Calculated properties

(100)-oriented LiF surface, ligand transfer F* + Si(CH3)4 → CH3* + SiF(CH3)3, which hands CH3 to a top Li atom (originally bonded to 5 F), surface unit cell of 1.18 nm² by HSE06-D3(BJ)//r2SCAN+rVV10 (remark: not checked against measurements; includes a rearrangement after desorption) → desorption energy of the volatile product -0.49 eV
amorphous ternary oxide containing gallium and zinc in a mole ratio of 5 to 1, O atom (neighbours Ga at 1.86 Å (which has 4 O), Ga at 1.86 Å (4 O), Ga at 1.90 Å (4 O)), non-defective cell, melt-quench realization 7, spectrum broadened by 1 eV, photon energies calibrated using the experimental ZnO peak by r2SCAN with half a core hole (remark: not checked against measurements; a learned potential made the glass) → O K-edge XANES peak cross-section (only peak) 1.64 Mb
aqueous cleavage of the Si-N bond of Si(OSi(OH)3)(OH)2-NHSiH3 (a cluster model of nitride with silica on it) by F⁻ with NH4⁺, 1 M pre-complexed etchant, +3 explicit H2O, associative route by LC-ωPBE-D3(BJ)/SMD//B3LYP-D4 (remark: this method missed its lab check; ωB97M-V's Si-N barriers are far below those from measured etch rates) → free energy of activation ΔG_act (25 °C, max. rise from reactants or any prior minimum) 48.2 kJ mol⁻¹, log10 of the Eyring rate constant per bond (s⁻¹) at 25 °C and 1 M preassociated etchant 4.3
Si₂Cl₆* dissociation to 2 SiCl₃* on the Si termination of CoSi₂(111), precovered with 8.1 Cl per nm², 1.12 nm² surface supercell by RPBE//rev-vdW-DF2 (remark: the barrier may be too high, as the path starts above the reactants' lowest state; the layer rearranges into a higher form than its reference, and a lower one may exist; only an estimate, as no saddle converged; the clean surface's value is doubtful; further bonds break past the saddle) → transition-state energy relative to that on the clean surface, both referenced to the gas phase 6.22 eV
La₂O₃ (lanthanum oxide) (space group #164), A-type, tensile strain applied along [21̄1̄0], all other stresses kept at zero by r²SCAN (remark: past the first instability in r2SCAN) → transverse strain perpendicular to the loading direction and to [011̄0] at 22.5% tensile strain -3.8 %, transverse strain perpendicular to the loading direction and to [011̄0] at 25% tensile strain -5.3 %, transverse strain perpendicular to the loading direction and to [011̄0] at 27.5% tensile strain -11.0 %
HfSiO4 (space group I41/amd), interstitial N, in the growth that favours it most, with chemical potentials relative to the elements of -1.03 eV for N by r2SCAN with HSE06 band edges (remark: a lower state may be missing; not checked against measurements) → E_form at the VBM (q = +3) 0.43 eV, E_form at the VBM (q = +2) 3.17 eV, E_form at the VBM (q = 0) 6.62 eV, E_form at the VBM (q = -1) 9.67 eV, E_form at the VBM (q = -2) 15.15 eV, E_form at the VBM (q = -3) 19.19 eV
monoclinic ZrO₂(1̄11) hydroxylated to 4.5 bridged OH groups/nm², N atom (bonded to 2 H and C, and to Zr of the surface; donating an H bond to O) of intact adsorbed BuNH2, adsorbed at an areal density of 0.75/nm² by HSE06 ΔSCF on r2SCAN+rVV10 geometries (remark: not checked against measurements; a bond of the surface opens) → core-level N 1s binding-energy shift (relative to N bonded to 2 H and C in gaseous BuNH2) -0.62 eV
(2×1) dimer reconstruction of silicon (100) bearing one chemisorbed hydrogen atom on each dimer atom, reaction Si-H* + In(acac)3 → Si-In(acac)2* + Hacac (ligand exchange on a hydrogen-ended surface), 1.18 nm² surface cell by r2SCAN+rVV10 (remark: not checked against measurements) → E_ads before reaction (negative = bound) -0.78 eV, energy of the separated products relative to the separated reactants -0.15 eV, energy of reaction with all products still adsorbed, relative to the isolated reactants -0.62 eV, E_des of the gas-phase product 0.48 eV
RhSi (rhodium silicide) (space group #62), interstitial Cd (Cdᵢ) diffusion, b is the shortest and c the longest lattice vector by PBEsol on r2SCAN geometries (remark: not checked against measurements) → migration energy along [010] 1.52 eV, activation energy for migration within the (100) plane 1.71 eV, 3D migration barrier 1.92 eV, highest saddle-point energy along the Cd diffusion path relative to bulk Cd 5.75 eV
oxygen vacancy in TaN(001)/a-SiO₂/TaN(001) stack with 4.0 extra O atoms per nm², distance to the outermost electrode plane 5.8 Å, interface 2, in am-SiO₂, coordination 2 Si, sheet density 8.0×10¹³ cm⁻² by LAK (remark: one site in one model; not checked against measurements) → E_form (EF = electrode Fermi level, μ referenced to molecular O₂) 4.92 eV, oxygen scavenging energy of this site, with the O ending as an interstitial in the electrode interior (negative = favorable) 2.76 eV, energy cost of moving oxygen from this site into an existing nitrogen vacancy in the electrode (negative when favourable) 3.07 eV, O transfer energy from this site to the nearer interface (negative = favourable) 1.08 eV
Cd-substituted InSb (F-43m, 1.56% Cd occupancy on the In site, 2.3×10²⁰ cm⁻³), ordered doping with neutral centers, lattice parameters constrained to undoped r2SCAN+rVV10 values, excluding spin-orbit coupling by r²SCAN (remark: not checked against measurements) → free-hole density normalized to the dopant density (p/N_dop) 1
β-Si₃N₄(0001) surface terminated with 6.0 NH₂ and 6.0 NH per nm², band of the Si-N stretch of NH2 bonded to Si (one mode per cell) at the reacting site after the step N-H* + SiH3(NiPr2) → N-SiH3* + HNiPr2, 1.5 nm² supercell by GGA-PBEsol (remark: such values missed their lab check in r2SCAN+rVV10; the product may have lower forms) → harmonic frequency 830 cm^-1
Si₃N₄ on polar GaN surfaces, N vacancy (charge +3; 3.3 Å into the GaN from the interface at the N face (000-1) of GaN; nearest its centre are Ga at 2.4 Å, Ga at 2.4 Å and Ga at 2.4 Å) in a stack by PBEsol on HSE06 geometries (remark: atoms' shifts narrowly missed their lab check; one small model of the interface) → initial-state N 1s binding-energy shift caused by the defect, mean over 2 atoms 3.3 Å from the defect's centre, the 3rd highest in value of 3 sorts there 1.15 eV, defect-induced N 1s core-level binding energy shift (initial-state approximation, single atom at 3.3 Å from the defect centre, 2nd highest in value of 3 groups there) 1.19 eV, initial-state N 1s binding-energy shift caused by the defect (mean over 2 atoms 3.3 Å from the defect's centre, the highest in value of 3 sorts there) 1.29 eV, initial-state Ga 2p binding energy shift due to the defect, for a single atom 3.3 Å from the defect centre 1.16 eV, initial-state N 1s binding energy shift due to the defect, for a single atom 3.5 Å from the defect centre 1.18 eV
amorphous phase of GeS₂, reaction Ge-S + NH3 → Ge-NH2 + H-S of one molecule with one Ge-S bond, one representative site, d(Ge–S) = 2.23 Å, ∠Ge–S–Ge = 109°, attacked Ge bound to 4 S, leaving S to 2 Ge by transition-state theory on r2SCAN+rVV10 (remark: not checked against measurements; a learned potential made the glass; may be several orders of magnitude too high; a higher saddle may lie on the way; no tunnelling or back reaction) → intrinsic rate constant at 25 °C with the molecule in place at the bond (log10 of the value in s⁻¹) 0.6, log10 of the rate in s⁻¹, normalized per bond, at the equilibrium gas loading for 1 bar and 25 °C -10.2
amorphous ternary oxide containing indium and gallium in a mole ratio of 2 to 1, Ga atom (bonded to 4 O; to 5 O without the defect; 3.24 Å from the defect) at an O vacancy holding one H (charge -1; as H on metal; the missing O was bonded to 2 In and 2 Ga; nearest metals In at 1.9 Å, Ga at 2.1 Å, In at 2.2 Å, Ga at 2.3 Å and Ga at 3.4 Å) by HSE06 on r2SCAN geometries (remark: such values missed their lab check; a learned potential made the glass; it may ionize in a larger cell; metals trap two of the electrons, and in HSE06 such forms are almost never as stable as charge +1; includes a lasting rearrangement of the glass) → C_Q (e²qQ/h) of ⁷¹Ga -12.4 MHz
alpha-quartz silica (space group #154), Al atom occupying a Si lattice site neighboring a Sn atom occupying a Si lattice site, charge 0, spin 1/2, about C1 symmetry, nucleus: Al with 4 O at 1.69 to 1.82 Å, part of the defect, 1.82 Å from the atom with the most spin by PBEsol on HSE06 geometries (remark: HSE06, which gave the structure, may spread the hole too far) → aluminum-27 nuclear quadrupole coupling eQV_zz/h 13.8 MHz, spin density integrated over the atom's Voronoi cell -0.009 electrons